According to rev-vdW-DF2, the reaction RuCp(CO)* → Ru(Cp)* + CO* on Ru(10-15) has a d_TS(Ru-C), breaking bond of 2.66 Å, a rigid-slab imaginary frequency at the first-order saddle point, given as a positive number of 144 cm-1, a net charge on the adsorbate at the saddle point (Bader partitioning) of -0.51 e and an E_ZPE(TS) − E_ZPE(IS) of -0.03 eV.